{"compound": "tetragonal AlScCu2Se4", "space_group": "I-42m", "method": "GGA-PBEsol", "conduction-band effective mass [mₑ]": 0.93}
{"compound": "trigonal CdScCsCl6", "space_group": "P312", "method": "HSE", "remark": "doubtful", "conduction-band effective mass [mₑ]": 1.33}
{"compound": "rhombohedral Cd2Be2S3Te", "space_group": "R3m", "method": "revTPSS", "conduction-band effective mass [mₑ]": 0.21}
{"compound": "hexagonal Fr3TeS", "space_group": "P-6", "method": "r²SCAN", "conduction-band effective mass [mₑ]": 0.27}
{"compound": "LiYPdSi", "space_group": "F-43m", "method": "r²SCAN", "conduction-band effective mass [mₑ]": 0.44}
{"compound": "Tl2TeSeO6F2", "space_group": "Pm", "method": "GGA-PBEsol", "conduction-band effective mass [mₑ]": 0.74}
{"compound": "Rb2InScS4", "space_group": "P-3m1", "method": "WC", "conduction-band effective mass [mₑ]": 0.91}
{"compound": "trigonal Zn4CdTe5", "space_group": "P3m1", "method": "r²SCAN", "conduction-band effective mass [mₑ]": 0.11}